Calculated properties

* NaInTa(PO₄)₃ (R3c, no. 161): r²SCAN formation energy -2.51 eV/atom
* C₆H₁₄CuN₄O₁₂ (P1̄, no. 2): r²SCAN+rVV10 hole mass (at 9° from [01−1]) 14 m_e
* Zr₂AsN (P6₃/mmc, no. 194): r²SCAN electrons per atom (filled shells, Zr 4d) 2.8, band centre from the Fermi level (filled shells, Zr 4d) -3.20 eV, electrons per atom (filled shells, As 4s) 1.5, band centre from the Fermi level (filled shells, As 4s) -11.39 eV, electrons per atom (filled shells, As 4p) 3.8, band centre from the Fermi level (filled shells, As 4p) -3.30 eV
* RbNpO₂(CO₃) (Pmn2₁, no. 31): r²SCAN+U mean Bader charge (Rb) 0.91 e, mean Bader charge (Np) 2.69 e, mean Bader charge (C) 2.36 e, mean Bader charge (O) -1.19 e
* IrGa₂Al (Cmcm, no. 63): r²SCAN mean Bader charge (Ir) -2.45 e, mean Bader charge (Ga) 0.31 e, mean Bader charge (Al) 1.84 e
* YGaTe₂ (R3̄m, no. 166): r²SCAN+rVV10 field gradient Vzz (Y) -0.84 ×10²¹ V/m², field gradient's asymmetry (Y) 0.00, field gradient Vzz (Ga) 0.43 ×10²¹ V/m², field gradient's asymmetry (Ga) 0.00, quadrupole coupling size (Ga) 1.77 MHz, highest NQR line (Ga) 0.886 MHz
* Y₅Cu₂Ag (I4/mcm, no. 140): r²SCAN mean Bader charge (Y) 1.28 e, mean Bader charge (Cu) -2.04 e, mean Bader charge (Ag) -2.21 e
* Ba₂MgPd₃As₄ (P4̄m2, no. 115): r²SCAN nearest neighbours (Pd–As) 2.55 Å, nearest neighbours (Mg–As) 2.70 Å, nearest neighbours (Ba–As) 3.42 Å